Calculations on a (110) film of HgSe (about 9 Å thick, with S for the outermost Se) with LAK yield an electron affinity of 4.85 eV. With LDA, we obtain for a nanosheet of ordered Hf$_{0.5}$Ti$_{0.5}$NCl [No. 25] (1 layer) (remark: doubtful) an electron affinity of 5.31 eV. Calculations on the (010) facet of Ge$_{5}$Si [No. 44] (6.1 Å film, hydrogen-capped) with PBE yield an electron affinity of 3.51 eV. With HSE06, we obtain for a film with its surfaces parallel to the (100) planes of LaOSbZn (about 8 Å thick (on the ordered crystal's own axes), with P for the outermost Sb) an electron affinity of 1.68 eV. Calculations on a nanosheet of Br$_{5}$IMgSn with LDA (remark: doubtful) yield an electron affinity of 5.50 eV. Calculations on the (11-20) facet of ordered In$_{0.5}$Al$_{0.5}$Sb [No. 156] (6.7 Å film) with r²SCAN+D4 yield an electron affinity of 4.49 eV. Calculations on the (100) surface of Sr2HfTiO6 [I4/m] (5.6 Å film) with PBEsol yield an electron affinity of 1.78 eV. With RPBE, we obtain for the (110) facet of yttrium vanadate (YVO$_{4}$) [No. 141] (10.1 Å film) an electron affinity of 4.60 eV. With LDA, we obtain for a (110) film of TiSnS4 (about 8 Å thick (on the ordered crystal's own axes), with Se for the outermost S) an electron affinity of 5.76 eV. Calculations on a nanosheet of As$_{2}$Ge$_{3}$P$_{4}$Si$_{3}$ [No. 8] (2 layers) with LDA (remark: doubtful) yield an electron affinity of 4.20 eV. Calculations on the (010) facet of ordered Sc$_{0.5}$In$_{0.25}$Al$_{0.25}$N [No. 12] (4.8 Å film) with PBE yield an electron affinity of 3.56 eV. Calculations on a nanosheet of hafnium titanium sulfide Hf$_{2}$TiS$_{6}$ [No. 12] (1 layer) with LDA yield an electron affinity of 5.85 eV. Calculations on the (11-20) facet of aluminum gallium oxide AlGaO$_{3}$ [No. 161] (4.9 Å film) with WC yield an electron affinity of 4.80 eV. With PBE+D3(BJ), we obtain for a nanosheet of Janus SSeSn (4 layers) (remark: doubtful) an electron affinity of 5.93 eV. With PBE0@PBE, we obtain for the (010) facet of ordered Mg$_{0.25}$Cd$_{0.5}$Zn$_{0.25}$Te [No. 8] (4.6 Å film) an electron affinity of 2.79 eV. Calculations on the (110) surface of ZnO [F-43m] (11.3 Å film) with LDA yield an electron affinity of 5.22 eV. Experiment gives ZnO (P63mc) an electron affinity of 4.35 eV (approximate).